First-principles data

orthorhombic PdAgO2 (Pmmm), gap: HSE06 | Meep, on r²SCAN | mask ΔBF between two pitches 5.6 nm | photomask dense-line image contrast 98.0 %
orthorhombic Cu3BiPb2O7 (Pmmm), gap: HSE06 | Meep, on r²SCAN | mask ΔBF between two pitches 6.1 nm | photomask dense-line image contrast 98.3 %